First-principles data

According to HSE12, the (10-10) surface of RuCoCu (P-3m1) (4.5 Å film) has a computed band gap of 0.00 eV.
At the HSE06 level, the (010) surface of HfTi7N4 (Imm2) (3.5 Å film) shows a computed band gap of 0.00 eV.
According to HSE06, manganese boride (Mn₃B₄) (C2/m) has a computed band gap of 0.00 eV. Experimentally, Mn3B4 (Immm) has a band gap of 0 eV (metallic, no gap).
At the HSEsol level, the (110) face of chalcopyrite In₀.₅Ga₀.₅As (d_slab = 6.2 Å) shows a computed band gap of 0.98 eV. Experimentally, bulk In0.5Ga0.5As (alloy, F-43m) has a band gap of 0.75 eV.
At the r2SCAN level, the Co-Ni-Cu-Al compound CoNiCu₆Al₄ (C2/m) shows a computed band gap of 0.00 eV.
According to DD-r2SCANH, YCuSTe (P21/c) has a computed band gap of 1.19 eV.
At the r2SCAN level, ordered Ir₂Te₀.₇₅S₂.₂₅ (P1) shows a computed band gap of 0.43 eV.
According to r2SCAN, gallium iron nitride (GaFe₃N₄) (P4̄3m) (remark: doubtful: a missing or small moment may come from starting with too little spin, or none) has a computed band gap of 0.00 eV.
According to HISS, the (100) surface of Ga5As4Sb (I-4m2) (4.1 Å film) has a computed band gap of 1.91 eV.
According to HSE12, the (101̄0) face of lanthanum copper germanide (LaCu₃Ge₂) (P6₃/mmc) (d_slab = 7.1 Å) has a computed band gap of 0.00 eV.
According to PBEsol+D3, a free-standing 2D crystal of lutetium indium iodide (LuInI₆) (C2) (layer count 1) has a computed band gap of 1.60 eV.
At the BLYP level, the In-Au-Bi compound InAu₂Bi (Cm) shows a computed band gap of 0.00 eV.
According to HSE06, the (001) face of thorium chromium sulfide (ThCrS₃) (Pnma) (d_slab = 8.8 Å) (remark: not the ground state; doubtful) has a computed band gap of 0.64 eV.
At the HSE06 level, ordered Cs₀.₅Rb₀.₅CdSb₀.₅As₀.₅ (Imm2) shows a computed band gap of 0.48 eV.
According to LDA, the (101̄0) face of Pt-Ni compound PtNi₃ (R3̄m) (d_slab = 5.3 Å) has a computed band gap of 0.00 eV.
According to HSE06, a (0001) film of TiZn3 (about 8 Å thick, with Ag for the outermost Zn) has a computed band gap of 0.00 eV.
According to HISS, the (112̄0) face of Pt-Ni-Ag compound Pt₂NiAg (R3̄m) (d_slab = 6.8 Å) has a computed band gap of 0.00 eV.
According to HSE06, SnCd₄S₄Se (R3m) (remark: doubtful) has a computed band gap of 0.24 eV.
At the HSE06 level, V3AgS6 (R-3) shows a computed band gap of 0.00 eV.
At the HSE12s level, the (001) face of hafnium vanadium carbide (Hf₂VC₃) (I4/mmm) (d_slab = 13.3 Å) shows a computed band gap of 0.00 eV.
At the HSE06 level, the (010) face of In-Al compound In₂Al (Fddd) (d_slab = 4.8 Å) shows a computed band gap of 0.00 eV.
At the PBEsol level, the Ni-Cu-Ga compound Ni₃Cu₂Ga (P3̄m1) shows a computed band gap of 0.00 eV.
At the HSE06 level, the (110) face of radium thallium tantalum oxide (Ra₂TlTaO₆) (Fm3̄m) (d_slab = 9.0 Å) shows a computed band gap of 1.75 eV.
According to MS0, ordered Rb₂Te₀.₅S₀.₅Se₂ (Cm) has a computed band gap of 1.37 eV.